Simulation summary

We ran r²SCAN on monoclinic Mg2Hf2AsP3 in No. 6 (P = 1.5 GPa) (remark: without LO-TO splitting) and found that its ω_max(Γ) is 339 cm-1.